Simulation summary

Calculations on those unreacted O-H bonds that were held in place (3 per cell) around the step O-H* + Si(nPr)Cl3 → O-Si(nPr)Cl2* + HCl on hydroxylated (-111) surface of monoclinic HfO2 with 2.3 terminal OH/nm² and 2.3 bridging OH/nm² (1.3 nm² supercell) with finite-field PBEsol (remark: not checked against measurements; the product may have lower forms; each bond is taken as a local mode) yield a total infrared stretching intensity after the reaction step, polarised perpendicular to the surface of 46 km/mol.

With rev-vdW-DF2//r2SCAN+rVV10, we obtain for the reaction Si4H10(g) → Si2H5* + Si2H5* (dissociative adsorption; the two halves go to the two atoms of one dimer) at whichever two nearby dimer atoms give the lowest path (bare Si and bare Si) on clean Si(001)-2x1 (surface cell area 2.36 nm²) (remark: not checked against measurements) an E_ads before reaction (negative = bound) of -0.94 eV, a product energy referenced to the separated reactants of -2.70 eV and an energy change from the separated reactants to the product, at the best site located of -2.75 eV.

Calculations on O-site Se (Se_O) in bixbyite indium(III) oxide (Ia-3, #206) (total magnetization (μB): 0 for q = +6, 1 for q = +5) with DD-r2SCAN (remark: it has rearranged away from the named sites; one charge is never the lowest (negative U); an unsure charge correction) yield a generalized coordinate change ΔQ, charge states +6/+5 of 7.65 amu^½ Å and a maximum displacement of any atom between the q = +6 and q = +5 geometries of 1.31 Å.

Calculations on SiH2Cl2* → SiHCl2* + H* on the Si-terminated TaSi2(10-12) surface with 7.9 CH3O/nm² preadsorbed (1.53 nm² surface supercell) with rev-vdW-DF2 (remark: this method missed its lab check on clean surfaces' barriers; the layer has a lower arrangement that the search missed; the surface itself rearranges; counts from the reactant's rearranged layer; the top may be too high, as its layer is in a higher form than the reactant's; the search may have missed a lower arrangement of the layer; may include a further rebuilding of the surface; the barrier may be too low, as DFT didn't follow the whole path; it binds differently on the clean surface) yield a coverage-induced shift of the transition-state energy from its clean-surface value, both relative to the gas phase of 1.25 eV.

Calculations on the etch step (*Ge)(*Si)GeF2 + HF(g) → (*Ge)GeF3 + *SiH (HF breaking the Ge-Si back bond; once the site has reacted with 1 HF) on Si0.5Ge0.5(100)(2×1) with two H per dimer (one on each atom) (reacting Ge with initial Ge–F 1.75, 1.77 Å, Ge–Si 2.39 Å and Ge–Ge 2.43 Å, 2.39 Å bond cleaved, 1.22 nm² supercell) with HSE06-D3(BJ)//r2SCAN+rVV10 (remark: not checked against measurements; one random arrangement of the alloy) yield an adsorption energy E_ads before reaction (negative = exothermic) of -0.37 eV and a relative energy of the product (separated reactants = 0) of -0.10 eV.

With PBEsol ΔSCF on r2SCAN+rVV10 geometries, we obtain for a Ti atom (in C9H21O3Ti; bonded to 3 O, and to 2 O of the surface) of the adsorbed product of the step O-H* + Ti(OiPr)4 → O-Ti(OiPr)3* + iPrOH on hydroxylated (0001) surface of wurtzite ZnO with 5.6 bridging OH groups per nm² (coverage = 0.92/nm2) (remark: not checked against measurements; the slab has an unscreened polarization field; the product may have lower forms; less sure for a transition metal in a compound) a core-level Ti 2p3/2 binding-energy shift (relative to Ti bonded to 4 O in gaseous Ti(OiPr)4) of -2.74 eV.

Calculations on Ce-doped α-Ga2O3 (space group R-3c), 1.56% Ce on the Ga sublattice, 6.5×10²⁰ cm⁻³ (periodically repeated neutral dopants, lattice constants fixed at the undoped r2SCAN values, no SOC) with LAK on r2SCAN geometries (remark: not checked against measurements; dopant states pin the Fermi level, so the carrier count is an estimate) yield a mean energy of the third-lowest majority-spin Ce f level in the conduction band (above the valence band edge) of 6.34 eV, a bottom of the third-lowest majority-spin Ce f level in the conduction band (above the valence band edge) of 6.29 eV, a top of the third-lowest majority-spin Ce f level in the conduction band (above the valence band edge) of 6.40 eV, a filling of the third-lowest majority-spin Ce f level in the conduction band of 0.0 % and a share on Ce of the third-lowest majority-spin Ce f level in the conduction band of 88 %.

Calculations on Mn4 supported on trimethylsilylated α-cristobalite SiO2(101) with OSiMe3 and OH surface densities of 2.4 and 2.4 nm⁻², respectively (lowest-lying isomer found, unreacted with the support) with HSE06+D3(BJ)//r2SCAN+rVV10 (remark: the same calculation in r2SCAN+rVV10 missed its lab check; may include a change of the surface itself; an atom lies within the surface; rests on an intact structure that is metastable against reacting with the surface; its magnetic state differs between methods) yield a binding energy per atom relative to free atoms (positive = bound) of 0.89 eV and a fragmentation energy, N → 2 + 2 atoms, both fragments adsorbed of 2.00 eV.

With LAK with a full core hole on r2SCAN geometries, we obtain for an O atom (neighbours Ga at 1.88 Å (which has 4 O), Ga at 1.98 Å (5 O), In at 2.20 Å (5 O), In at 2.61 Å (5 O); 2.25 Å from the defect) at an O vacancy (charge 0; the missing O was bonded to 3 In and 1 Ga; nearest metals In at 1.7 Å, In at 2.0 Å, In at 2.4 Å, Ga at 2.4 Å and Ga at 3.4 Å) in amorphous In-Ga oxide (In:Ga = 1:1) (remark: such values missed their lab check; a learned potential made the glass) an O K-edge XAS onset shift vs. the same atom in the defect-free structure of -0.46 eV and an O K-edge XAS centroid shift vs. the same atom in the defect-free structure of -0.58 eV.

With ωB97M-V//ωB97X-D3(BJ), we obtain for the gas-phase protolysis Ru(MeCp)2 + HI → Ru(MeCp)I + MeCpH (MeCpH: 1-methylcyclopentadiene) (remark: this method missed its lab check on transition metals' reaction enthalpies) a 298 K reaction enthalpy of 173.6 kJ mol⁻¹, a ΔG of reaction at 100 °C and 1 bar of 145.8 kJ mol⁻¹, a ΔG of reaction at 200 °C and 1 bar of 139.0 kJ mol⁻¹, a ΔG of reaction at 300 °C and 1 bar of 132.3 kJ mol⁻¹ and a ΔG of reaction at 400 °C and 1 bar of 125.9 kJ mol⁻¹.

With r2SCAN+rVV10, we obtain for a 2-atom Sb cluster on monolayer 1T-PtSe2 (lowest form found, unreacted with the surface) (remark: this method missed its lab check) a binding energy per atom relative to free atoms (positive = bound) of 1.68 eV.

With r2SCAN-D4//ωB97X-D3(BJ), we obtain for the homogeneous gas reaction in which WO2(CH3)Cl and Al(CH3)3 swap ligands to yield WO2(CH3)2 and Al(CH3)2Cl (remark: not checked against measurements; the saddle lies below the separated products) a Δ‡H at 298 K (singlet PES, referenced to separated reactants) of -48.3 kJ mol⁻¹.

With r2SCAN, we obtain for an O atom (bonded to 1 Ga and 3 Zn; 3.65 Å from the defect) at an O vacancy (charge 0; the missing O was bonded to 4 Zn; nearest metals Zn at 1.6 Å, Zn at 1.7 Å, Zn at 1.9 Å, Zn at 2.4 Å and Zn at 3.1 Å) in amorphous Ga-Zn-O with Ga:Zn = 1:5 (remark: such values missed their lab check; a learned potential made the glass) a C_Q(¹⁷O) of 2.68 MHz and an electric field gradient asymmetry parameter of 0.31.

Calculations on an ordered monolayer of the alcohol C10H5F17O (R-OH → RO* + ½ H2, R = 1H,1H,2H,2H-perfluorodecyl) on pristine (110) facet of Ta (molecular coverage 3.26 nm⁻², 1 per periodic cell) with optB88-vdW on rev-vdW-DF2 geometries (remark: not checked against measurements; noisy by about 0.05 eV) yield a work function of the unfunctionalized surface of 4.98 eV.

Calculations on gaseous GeHMeCl2 (name: dichloro(methyl)germane) with binary-encounter-Bethe (BEB) theory on G0W0 levels//ωB97X-D3(BJ) (remark: not checked against measurements) yield an electron-impact total ionization cross section (TICS) at 100 eV of 12.9 Å², an electron-impact total ionization cross section (TICS) at 200 eV of 9.86 Å², an electron-impact total ionization cross section (TICS) at 500 eV of 5.59 Å² and an electron-impact total ionization cross section (TICS) at 1000 eV of 3.34 Å².

Calculations on Ti-site Pt (Pt_Ti) in rutile titanium dioxide (P4_2/mnm, #136) (total magnetization (μB): 1 for q = +1, 0 for q = 0) with HISS (remark: the carrier changes its orbital on the way; depends on the cell's size; the host also self-traps holes; such barriers missed their lab check, and real ones can be far lower) yield an activation barrier for capture of a hole at charge 0, Marcus model of 0.00 eV.